First-principles data

Within hybrid DFT (HSE06), BaGa2Te4 (space group I422) is found to have a theoretical smallest valence-to-conduction band separation at the same k-point of 1.58 eV, a D_calc of 5.24 g/cm³ and a formation energy with respect to competing phases of 9 meV/atom.
Ba4SrH4(CN2)3 (space group Pba2) was studied in hybrid DFT (HSE06), where its theoretical smallest valence-to-conduction band separation at the same k-point equals 3.50 eV and its theoretical band gap including spin-orbit coupling equals 3.50 eV.
Within hybrid DFT (HSE06), beta-UO₄H₂ is found to have a theoretical smallest valence-to-conduction band separation at the same k-point of 4.74 eV.
AlMg₂CaSrLiN₄ (space group P2₁/m) was studied in hybrid DFT (HSE06), where its theoretical smallest valence-to-conduction band separation at the same k-point equals 3.54 eV.
Li12Mo5PoO24 (space group P1) was studied in hybrid DFT (HSE06), where its theoretical smallest valence-to-conduction band separation at the same k-point equals 3.81 eV and its D_calc equals 3.33 g/cm³.
Within hybrid DFT (HSE06), IrNaSeS (space group P3m1) is found to have a theoretical smallest valence-to-conduction band separation at the same k-point of 2.16 eV and a theoretical band gap including spin-orbit coupling of 2.02 eV.
HgCl₂ (space group P4₂/mnm) was studied in hybrid DFT (HSE06), where its theoretical smallest valence-to-conduction band separation at the same k-point equals 3.96 eV. When HgCl2 (Pnma) is measured, the band gap is 4.4 eV.
ordered Hf₀.₅Zr₀.₅O₂ (space group P2₁) was studied in DFT (r2SCAN), where its theoretical smallest valence-to-conduction band separation at the same k-point equals 4.71 eV.
Fe₂Ni₆O₉ (space group R-3) was studied in hybrid DFT (HSE06), where its theoretical smallest valence-to-conduction band separation at the same k-point equals 3.32 eV, its D_calc equals 6.19 g/cm³ and its formation energy with respect to competing phases equals 49 meV/atom.
Within r2SCANh, Mg₄Ba₃Ge₄ (space group Immm) is found to have a theoretical smallest valence-to-conduction band separation at the same k-point of 0.26 eV, a theoretical band gap including spin-orbit coupling of 0.08 eV, a D_calc of 4.56 g/cm³ and a formation energy with respect to competing phases of 56 meV/atom.
Within hybrid DFT (HSE06), SnCa₂ (space group P4/n) is found to have a theoretical smallest valence-to-conduction band separation at the same k-point of 0.93 eV and a theoretical band gap including spin-orbit coupling of 0.70 eV. As measured, SnCa2 (PbCl2 type, Pnma) has a band gap of 0.9 eV. As measured, SnCa2 (Pnma) has a band gap of 0.9 eV (298 K, from conductivity slope or optical absorption edge, not stated which).
Within hybrid DFT (HSE06), TlDy₁₅O₂₅ (space group P1) (remark: 4f levels left out) is found to have a theoretical smallest valence-to-conduction band separation at the same k-point of 4.23 eV and a theoretical band gap including spin-orbit coupling of 4.14 eV.
GaSbTe₂ (space group Pnma) was studied in hybrid DFT (HSE06), where its theoretical smallest valence-to-conduction band separation at the same k-point equals 0.92 eV and its theoretical band gap including spin-orbit coupling equals 0.82 eV.
AlVP₄O₁₄ (space group P2₁) was studied in hybrid DFT (HSE06), where its theoretical smallest valence-to-conduction band separation at the same k-point equals 2.41 eV.
Ra2AuI3 (space group P21/m) was studied in hybrid DFT (HSE06), where its theoretical smallest valence-to-conduction band separation at the same k-point equals 2.20 eV and its theoretical band gap including spin-orbit coupling equals 1.89 eV.
Tc₃ReTl₂O₁₆ (space group P1) was studied in hybrid DFT (HSE06), where its theoretical smallest valence-to-conduction band separation at the same k-point equals 1.92 eV and its theoretical band gap including spin-orbit coupling equals 1.80 eV.
Ga₂HgO₄ (space group Fd-3m) was studied in HSEsol, where its theoretical smallest valence-to-conduction band separation at the same k-point equals 2.27 eV, its theoretical band gap including spin-orbit coupling equals 2.16 eV, its D_calc equals 8.42 g/cm³ and its formation energy with respect to competing phases equals 29 meV/atom.
Within hybrid DFT (HSE06), GaAsO₄ (space group P2/c) is found to have a theoretical smallest valence-to-conduction band separation at the same k-point of 3.76 eV and a theoretical band gap including spin-orbit coupling of 3.74 eV.
Sr₂Ba₂GeTe₂ (space group I-4) was studied in hybrid DFT (HSE06), where its theoretical smallest valence-to-conduction band separation at the same k-point equals 1.26 eV and its theoretical band gap including spin-orbit coupling equals 1.19 eV.
Al₂SiS (space group I-42d) was studied in hybrid DFT (HSE06), where its theoretical smallest valence-to-conduction band separation at the same k-point equals 2.14 eV.
Within hybrid DFT (HSE06), Sn₂O₃ (space group R-3) is found to have a theoretical smallest valence-to-conduction band separation at the same k-point of 3.54 eV and a D_calc of 5.03 g/cm³.
InCd₅LiS₇ (space group Pm) was studied in HSE06+D3, where its theoretical smallest valence-to-conduction band separation at the same k-point equals 2.21 eV, its theoretical band gap including spin-orbit coupling equals 2.20 eV, its D_calc equals 4.61 g/cm³ and its formation energy with respect to competing phases equals 49 meV/atom.
Within r2SCAN+rVV10, WCuRbTe₄ (space group I-4) is found to have a theoretical smallest valence-to-conduction band separation at the same k-point of 1.08 eV.
Within hybrid DFT (HSE06), MgBeAl2Si2N6 (space group Pc) is found to have a theoretical smallest valence-to-conduction band separation at the same k-point of 6.28 eV.